Calculated properties

1. TlLi2AsO4 [I-42m, No. 121]: LDA (remark: doubtful: it includes the strain energy of another functional's geometry) ΔHf -1.79 eV per atom
2. YNa2SbTe4 [P2/m, No. 10]: MS2 (remark: doubtful: it includes the strain energy of another functional's geometry) ΔHf -0.94 eV per atom
3. Pd4TaMg3 [P4/mmm, No. 123]: PBEsol ΔHf -0.59 eV per atom
4. In2Zn3PdZr2 [P-4m2, No. 115]: HSE06 (remark: doubtful: it includes the strain energy of another functional's geometry) ΔHf -0.31 eV per atom
5. MgBaPH [P3m1, No. 156]: PET-OMat-S (machine-learned potential) ΔHf -0.79 eV per atom
6. W2Ti3 [R-3m, No. 166]: HSE06 ΔHf 0.03 eV per atom
7. AuCu2VSe4 [P-42m]: PBEsol ΔHf -0.39 eV per atom
8. TaAlCa2O6 [Fm-3m, No. 225]: r2SCAN+D3(BJ) ΔHf -3.36 eV per atom